DFT results

Task: estimate the HSEsol result for ScCu$_2$GaO$_4$ [No. 164].
Answer: theoretical lowest direct band-gap energy E$_{dir}$ 3.596 eV

Task: estimate the PBE result for RuNiSi$_4$ [No. 166] (at 6 GPa).
Answer: near-Fermi-level density of states (DOS, window half-width ≈ 0.2 eV) 0.345 states/eV per atom

Task: estimate the PBE result for FePtLiNi [No. 47].
Answer: formation energy from the elements -0.20 eV/atom

Q: What does MACE-MPA-0 (machine-learned potential) give for LaAg$_2$ [No. 74] (+1% biaxial strain in the (010) plane)?
A: The volume per atom is 25.1 Å³/atom.

Q: What does PBE give for MgCd2Zn2Te5 [R3m]?
A: The electron effective mass is 0.08 m0.

Task: estimate the PET-OMat-S (machine-learned potential) result for Ta$_2$NbSi$_6$ [No. 21] (+1.6% biaxial strain in the (100) plane).
Answer: E(ε) − E(0) 9.488 meV/atom and average in-plane normal stress (+ tensile, − compressive) 6.239 GPa

Q: What does optB88-vdW give for WMoTe4 [P-6m2] (+1.5% biaxial strain in the (0001) plane)?
A: The volume per atom is 27.8 Å³/atom.

Q: What does PBE give for La$_3$Sn$_4$ [No. 63] (-2.25% uniaxial strain along [010], other dimensions held)?
A: The mean nearest-neighbor separation is 3.128 Å, the min. La–1NN distance is 3.181 Å and the longest La–neighbour distance in the first coordination sphere is 3.526 Å.

Q: What does PBE give for Mg$_2$TiGeO$_6$ [No. 146] (at 5 GPa)?
A: The theoretical energy gap is 3.33 eV.

Q: What does rev-vdW-DF2 give for SnGe3Se3Te [Pm]?
A: The compression modulus is 27 GPa.

Task: estimate the PBEsol result for Pb2SnSe3 [Pmmm] (at 1.5 GPa).
Answer: volume per atom 24.2 Å³/atom

Q: What does r2SCAN+D3(BJ) give for BiSbS$_3$ [No. 71] (at 6 GPa)?
A: The theoretical energy gap is 0.00 eV.